Computed values

The (0001) surface of Nb2AlC MAX phase [P63/mmc] (slab: large) was studied in DFT (r2SCAN), where its adsorption energy E_ads of O at the r2SCAN level equals -2.735 eV.
Within DFT (PBEsol), V₃Ta₂Si [P6₃/mmc] is found to have a heat of formation of -0.37 eV per atom.
cubic lead hafnate [Pm3̄m] was studied in DD-RSH-CAM with spin-orbit coupling, where its offset of the lowest direct gap above the band gap calculated with DD-RSH-CAM equals 0.00 eV.
Within B3LYP, Cu8CdZn15Al8S32 [I-4] is found to have a heat of formation of -1.06 eV per atom.
Within DD-RSH-CAM with spin-orbit coupling, Ga₂AgAsSe₂ [I4̄m2] is found to have a computed band gap of 1.09 eV.
Within DFT (r2SCAN), Na3B5O8S [P21/c] is found to have a bulk modulus B of 41 GPa.
vanadia [Pnma] was studied in G₀W₀@r2SCAN, where its computed minimum direct gap minus fundamental gap from G0W0, excluding exciton binding equals 0.14 eV.
Within DFT (r2SCAN), CeFe6Ga6 [Immm] is found to have a heat of formation of -0.24 eV per atom.
The (001) face of Au₂CuSr₃ [Pnma] was studied in r2SCAN+rVV10, where its WF equals 2.91 eV.
AlKSiO₄ [P31c] was studied in hybrid DFT (HSE06), where its computed lowest direct bandgap equals 6.40 eV.
The (100) face of InYSe₃ [Pnma] was studied in HSE06, as a correction to r2SCAN, where its IP (HSE06, most stable facet) equals 6.20 eV and its E_vac − E_C (HSE06) equals 4.96 eV.
Within r2SCAN+rVV10, Ru₂SrSb₂ [I4/mmm] is found to have a crystal density of 7.92 g/cc, an E_compound − E_competing phases of 60 meV atom⁻¹, a cohesion energy of 4.68 eV per atom and a DOS at the Fermi level of 0.31 per eV per atom.
caesium carbonate [P2₁/c] was studied in G₀W₀@r2SCAN, where its computed G0W0 band gap equals 6.64 eV.
Within QSGW with the vertex, Cu₂SrGeS₄ [I4̄2m] is found to have a minimum direct band gap from QSGW with vertex corrections of 2.20 eV.
Pt₅ScSi [P4/mmm] was studied in DFT (r2SCAN), where its cell volume per atom equals 15.7 Å³ per atom.
Ga₃Zr₁₀Sb₃ [P6̄2m] was studied in r2SCAN+rVV10, where its crystal density equals 7.28 g/cc, its E_compound − E_competing phases equals 21 meV atom⁻¹, its cohesion energy equals 5.58 eV per atom and its DOS at the Fermi level equals 0.46 per eV per atom.